{"compound": "beta-silicon nitride", "space_group": "P6₃/m", "system": "C substitutional on N, charge 0, spin 1/2, on the N site with 3 Si at a mean 1.73 Å, about C3h symmetry, nucleus: N with 3 Si at 1.74 Å, 2.84 Å from the atom with the most spin, mean of 2 alike", "method": "PBEsol on HSE06 geometries", "¹⁴N isotropic hyperfine coupling constant [MHz]": 5.91, "nitrogen-14 anisotropic hyperfine parameter (A∥ − a)/2 [MHz]": 4.12, "¹⁴N quadrupole coupling constant e²qQ/h [MHz]": -1.68, "net spin within the atom's Voronoi cell [electrons]": 0.078}